| Formula | Symmetry | Case | Theory | Remark | Result |
|---|---|---|---|---|---|
| TiSrF6 | Fm-3m, No. 225 | vanadium on the titanium site, 1 in 4 | r²SCAN | - | net spin moment of the cell 1 μB; largest spin moment on one atom 0.998 μB |
| AlIn5As6 | P31m, No. 157 | neutral vacant indium site (VIn) (site 1 of 2), 36-atom cell | LDA | doubtful | net spin moment of the cell 0.001 μB; largest spin moment on one atom 0.000 μB |
| AuLaSrSTe2 | Cmcm, No. 63 | neutral lanthanum-on-gold antisite defect (LaAu), 36-atom cell | r2SCAN+D3(BJ)-ATM | doubtful: the moment doesn't fit the electron count, so bands are partly filled on this k-mesh | net spin moment of the cell 1.617 μB; largest spin moment on one atom 0.312 μB |
| triclinic CaGe2O5 | - | hydrogen on the oxygen site (HO) (site 1 of 5), 1 in 20 | WC | doubtful: the moment doesn't fit the electron count, so bands are partly filled on this k-mesh | net spin moment of the cell 0.874 μB; largest spin moment on one atom 0.237 μB |
| Sn2GeS2Se4 | - | bismuth on the tin site (BiSn) in a sheet, 7.14% Bi | r²SCAN | - | net spin moment of the cell 1 μB; largest spin moment on one atom 0.137 μB |
| HfSn3SSe7 | P3m1 | Sb substituting for Se (site 4 of 7), 1 in 21 | rev-vdW-DF2 | doubtful: the moment doesn't fit the electron count, so bands are partly filled on this k-mesh | net spin moment of the cell 0.738 μB; largest spin moment on one atom 0.110 μB |
| CdMg2Se3 | Cc, No. 9 | phosphorus on the selenium site (PSe) (site 2 of 3), 1 in 18 | r2SCAN+rVV10 | - | net spin moment of the cell 1 μB; largest spin moment on one atom 0.451 μB |
| Ruddlesden–Popper Ti2Sr3O7 | I4/mmm, No. 139 | scandium on the titanium site (ScTi), 1 in 8 | r²SCAN | doubtful: the moment doesn't fit the electron count, so bands are partly filled on this k-mesh | net spin moment of the cell 0.817 μB; largest spin moment on one atom 0.096 μB |
| Ti2LaKO6 | C2/m, No. 12 | nitrogen on the oxygen site (NO) (4-fold site), 1 in 18 | GGA-PBEsol | - | net spin moment of the cell 1 μB; largest spin moment on one atom 0.615 μB |
| elpasolite BiNaCs2Cl6 | - | selenium on the chlorine site (SeCl), 1 in 18 | r²SCAN | - | net spin moment of the cell 1 μB; largest spin moment on one atom 0.692 μB |
| As2S3 | Pnma, No. 62 | germanium on the arsenic site (GeAs) (5-fold site), 6.25% Ge | rVV10 | - | net spin moment of the cell 0.984 μB; largest spin moment on one atom 0.141 μB |
| 2H-WTe2 | - | arsenic on the tungsten site (AsW), 1 in 8 | r2SCAN+rVV10 | doubtful | net spin moment of the cell 0.333 μB; largest spin moment on one atom 0.176 μB |
| HfSn4SSe9 | - | Cl substituting for Se (site 2 of 9) in a sheet, 1 in 18 | mBEEF | doubtful | net spin moment of the cell 0.333 μB; largest spin moment on one atom 0.036 μB |
| HNiOF | R3m, No. 160 | neutral vacant oxygen site (VO), 28-atom cell | MGGAC | - | net spin moment of the cell 14 μB; largest spin moment on one atom 1.753 μB |
| cubic BaZrO3 | Pm-3m | Cr substituting for Zr, 1 in 8 | PBEsol+SOC | - | net spin moment of the cell 2 μB; largest spin moment on one atom 1.928 μB; largest orbital moment on one atom, in size 0.223 μB |
| ZrNCl | - | oxygen on the nitrogen site (ON) in a sheet, 1 in 8 | r²SCAN | doubtful | net spin moment of the cell 0.333 μB; largest spin moment on one atom 0.025 μB |
| Na6S2O9 | I4/mmm, No. 139 | neutral vacant sulfur site (VS), 34-atom cell | GGA-PBEsol | - | net spin moment of the cell 6.001 μB; largest spin moment on one atom 1.215 μB |
| Ag2YSi2 | I4/mmm, No. 139 | titanium on the yttrium site (TiY), 1 in 5 | r2SCAN+rVV10 | doubtful | net spin moment of the cell 1.123 μB |
| TlK | Cmce, No. 64 | neutral vacant potassium site (VK) (next to 6 K and 4 Tl), 24-atom cell | AM05 | doubtful | net spin moment of the cell 0.330 μB; largest spin moment on one atom 0.012 μB |
| moissanite-6H (SiC) | - | manganese on the silicon site (MnSi) (site 3 of 3), 1 in 24 | LDA | - | net spin moment of the cell 3 μB; largest spin moment on one atom 2.751 μB |
| GaCrV2O6 | R3, No. 146 | neutral interstitial vanadium, 40-atom cell | r²SCAN | - | net spin moment of the cell 9 μB; largest spin moment on one atom 2.376 μB |
| Ga2Ti2O7 | P21/c | neutral Ti vacancy, 44-atom cell | GGA-PBEsol | - | net spin moment of the cell 2 μB; largest spin moment on one atom 0.514 μB |
| ZnPVO5 | C2/c | neutral P-on-V antisite, 32-atom cell | HSE | - | net spin moment of the cell 6 μB; largest spin moment on one atom 1.632 μB |
| ZrBr2I2 | P-1, No. 2 | tantalum on the zirconium site (TaZr), 1 in 6 | r2SCAN+rVV10 | - | net spin moment of the cell 1 μB; largest spin moment on one atom 0.636 μB |